DFT results

Co$_2$LuB$_2$ in Fddd / SevenNet-l3i5 (machine-learned potential) / average volume per atom 11.8 Å3/atom